First-principles data

Crystal & Symmetry & Functional & Magnetization M [μ_B/atom] \\
\hline
Ag2S5 & C2 & r²SCAN+rVV10 & 0.00 \\
Rb7BaSbTe3 & Immm & r²SCAN+rVV10 & 0.00 \\